## methyl-terminated amorphous SiO2 with residual OH (2.8 Si-CH3 and 1.4 OH per nm²), a model of SiOCH, reaction O-H* + Ru(EtCp)2 → O-Ru(EtCp)* + EtCpH (Ru(EtCp)2 = bis(ethylcyclopentadienyl)ruthenium) at a full inhibitor layer of (diethylamino)trimethylsilane (bound by SiMe3(NEt2) + H* → SiC3H9* + C4H11N; 0.7 per nm²), 1.45 nm² cell, gas at 10 Pa
transition-state theory on ωB97M-V//r²SCAN+rVV10 results
remark: not checked against measurements; one patch of a glass that a learned potential made; the slab may have a lower form; with estimated vibrations
common logarithm of the net per-site reaction rate in s⁻¹ at 150 °C, competition from other reactions ignored: -24.5
common logarithm of the net per-site reaction rate in s⁻¹ at 250 °C, competition from other reactions ignored: -20.0
common logarithm of the net per-site reaction rate in s⁻¹ at 350 °C, competition from other reactions ignored: -17.0

## bare TiN(100), reaction [C4H3S]* + Ru(tmm)(CO)3 → [C4H3S]Ru(tmm)(CO)2* + CO (Ru(tmm)(CO)3 = tricarbonyl(trimethylenemethane)ruthenium) at a full inhibitor layer of thiophene (bound by thiophene → C4H3S* + ½ H2; 3.9 per nm²), 1.78 nm² cell, gas at 10 Pa
transition-state theory on optB88-vdW//r²SCAN+rVV10 results
remark: not checked against measurements; with estimated vibrations
common logarithm of the net per-site reaction rate in s⁻¹ at 150 °C, competition from other reactions ignored: -12.9
common logarithm of the net per-site reaction rate in s⁻¹ at 250 °C, competition from other reactions ignored: -10.9
common logarithm of the net per-site reaction rate in s⁻¹ at 350 °C, competition from other reactions ignored: -9.5